Computed values

Within r²SCAN, Cu9O2(PO4)4(OH)2 (010) (P-1) (outermost layer O, subsurface CuO) is found to have a Cu magnetic moment (topmost sites, within atomic spheres) of 0.61 μ_B.

Within r²SCAN, the (001) surface of Sc5Si2Te (I4/mcm) (ending in half a plane of Te over 2 Sc) is found to have a Sc magnetic moment (topmost sites, within atomic spheres) of 0.24 μ_B.

Within r²SCAN, the (101) surface of MnPdSb4 (P2/m) (ending in Sb over Sb and MnPd) is found to have a Mn magnetic moment (topmost sites, within atomic spheres) of 3.48 μ_B.

BaCo2(PO4)2 (0001) (R-3) (outermost layer Co, subsurface 3 O) was studied in r2SCAN+U, where its Co magnetic moment (topmost sites, within atomic spheres) equals 2.44 μ_B.

The (011) surface of Co2(TeO3)F2 (Pnma) (ending in O over Te) was studied in r2SCAN+U, where its Co magnetic moment (topmost sites, within atomic spheres) equals 2.56 μ_B.

EuAuIn2 (021) (Cmcm) (outermost layer Eu, subsurface In) was studied in r²SCAN, where its Eu magnetic moment (topmost sites, within atomic spheres) equals 6.92 μ_B.

The (101) surface of ZnMnCrS4 (Imma) (ending in half a plane of Mn over Zn) was studied in r²SCAN, where its Mn magnetic moment (topmost sites, within atomic spheres) equals 4.11 μ_B and its Cr magnetic moment (topmost sites, within atomic spheres) equals 2.75 μ_B.

Within r2SCAN+U, the (01-18) surface of gaspéite (nickelous carbonate) (outermost layer O, subsurface NiCO) is found to have a Ni magnetic moment (topmost sites, within atomic spheres) of 1.65 μ_B.